Computed values

Q: What does r²SCAN+U give for KAlVF6 (space group Imma)?
A: The m*$_{DOS}$ (electrons) is 0.59 m_e, the effective conduction band density of states (300 K) is 1.2e+19 cm^-3, the energy separation to the next conduction band of the same spin is 1.32 eV, the valence-band density-of-states effective mass is 41 m_e, the hole effective density of states (Nv) at 300 K is 6.5e+21 cm^-3 and the energy separation to the next valence band of the same spin is 0.04 eV.

Q: What does r²SCAN+rVV10 give for the sodium copper mercury chloride Na$_2$CuHgCl$_6$ (space group P1, No. 1)?
A: The m*$_{DOS}$ (electrons) is 12 m_e, the effective conduction band density of states (300 K) is 1.1e+21 cm^-3, the energy separation to the next conduction band of the same spin is 1.50 eV, the hole eff. mass is 9.1 m_e, the valence-band density-of-states effective mass is 9.0 m_e and the hole effective density of states (Nv) at 300 K is 6.8e+20 cm^-3.

Q: What does DFT (r2SCAN) give for Rb3TlF6 (space group I4/mmm)?
A: The m*$_{DOS}$ (electrons) is 0.66 m_e, the effective conduction band density of states (300 K) is 1.3e+19 cm^-3, the energy of the next conduction band above the lowest one is 2.62 eV, the hole eff. mass is 1.5 m_e, the valence-band density-of-states effective mass is 4.1 m_e and the hole effective density of states (Nv) at 300 K is 2.1e+20 cm^-3.

Q: What does r²SCAN+rVV10 give for Rb2SbCl3F2 (space group P-1)?
A: The m*$_{DOS}$ (electrons) is 2.2 m_e, the effective conduction band density of states (300 K) is 8.2e+19 cm^-3, the energy of the next conduction band above the lowest one is 0.41 eV, the hole eff. mass is 4.9 m_e, the valence-band density-of-states effective mass is 7.2 m_e and the hole effective density of states (Nv) at 300 K is 4.9e+20 cm^-3.

Q: What does r²SCAN+rVV10 give for C$_9$H$_5$N (space group P-1, No. 2)?
A: The m*$_{DOS}$ (electrons) is 3.7 m_e, the effective conduction band density of states (300 K) is 1.8e+20 cm^-3, the energy of the next conduction band above the lowest one is 0.06 eV, the hole eff. mass is 4.9 m_e, the valence-band density-of-states effective mass is 6.9 m_e and the hole effective density of states (Nv) at 300 K is 4.5e+20 cm^-3.

Q: What does r²SCAN+rVV10 give for the yttrium silver hafnium selenide Y$_3$Ag$_3$HfSe$_8$ (space group R-3m, No. 166)?
A: The m*$_{DOS}$ (electrons) is 2.7 m_e, the effective conduction band density of states (300 K) is 1.1e+20 cm^-3, the energy of the next conduction band above the lowest one is 0.00 eV, the hole eff. mass is 0.59 m_e, the valence-band density-of-states effective mass is 3.8 m_e and the hole effective density of states (Nv) at 300 K is 1.8e+20 cm^-3.

Task: estimate the DFT (r2SCAN) result for ZrPO$_4$ (space group Cm, No. 8).
Answer: m*$_{DOS}$ (electrons) 3.1 m_e, effective conduction band density of states (300 K) 1.4e+20 cm^-3, energy of the next conduction band above the lowest one 0.45 eV, hole eff. mass 3.0 m_e, valence-band density-of-states effective mass 5.4 m_e and hole effective density of states (Nv) at 300 K 3.2e+20 cm^-3

Task: estimate the r²SCAN+rVV10 result for BAsSe$_4$ (space group I-4, No. 82).
Answer: m*$_{DOS}$ (electrons) 0.61 m_e, effective conduction band density of states (300 K) 1.2e+19 cm^-3, energy of the next conduction band above the lowest one 1.90 eV, hole eff. mass 0.48 m_e, valence-band density-of-states effective mass 0.49 m_e and hole effective density of states (Nv) at 300 K 8.5e+18 cm^-3

Q: What does DFT (r2SCAN) give for the sodium vanadium fluoride Na$_6$VF$_{12}$ (space group P-1, No. 2)?
A: The m*$_{DOS}$ (electrons) is 19 m_e, the effective conduction band density of states (300 K) is 2.1e+21 cm^-3, the energy separation to the next conduction band of the same spin is 0.32 eV, the valence-band density-of-states effective mass is 25 m_e, the hole effective density of states (Nv) at 300 K is 3.1e+21 cm^-3 and the energy separation to the next valence band of the same spin is 0.03 eV.

Q: What does r²SCAN+rVV10 give for the rubidium cerium scandium selenide Rb$_2$CeSc$_2$Se$_6$ (space group C2/m, No. 12)?
A: The m*$_{DOS}$ (electrons) is 34 m_e, the effective conduction band density of states (300 K) is 5e+21 cm^-3, the energy of the next conduction band above the lowest one is 0.16 eV, the hole eff. mass is 1.2 m_e, the valence-band density-of-states effective mass is 2.3 m_e and the hole effective density of states (Nv) at 300 K is 8.9e+19 cm^-3.

Q: What does r²SCAN+U give for the potassium nickel oxide K$_4$Ni$_3$O$_6$ (space group P1, No. 1)?
A: The m*$_{DOS}$ (electrons) is 21 m_e, the effective conduction band density of states (300 K) is 2.4e+21 cm^-3, the energy separation to the next conduction band of the same spin is 0.10 eV, the hole eff. mass is 26 m_e, the valence-band density-of-states effective mass is 13 m_e and the hole effective density of states (Nv) at 300 K is 1.2e+21 cm^-3.

Q: What does r²SCAN+rVV10 give for SrGe2F6 (space group C2/m)?
A: The m*$_{DOS}$ (electrons) is 1.5 m_e, the effective conduction band density of states (300 K) is 4.4e+19 cm^-3, the energy of the next conduction band above the lowest one is 0.70 eV, the hole eff. mass is 4.2 m_e, the valence-band density-of-states effective mass is 7.8 m_e and the hole effective density of states (Nv) at 300 K is 5.5e+20 cm^-3.